Formula	Case	Functional	Remark	Surface binding energy of the solute relative to a substitutional site in bulk Mo, negative for binding, at the most stable site on either fracture surface [eV]
Ru at the Mo Σ3 (111) symmetric tilt GB with [1-10] tilt axis (bcc)	one impurity atom per 0.69 nm²	r²SCAN	not checked against measurements	-0.84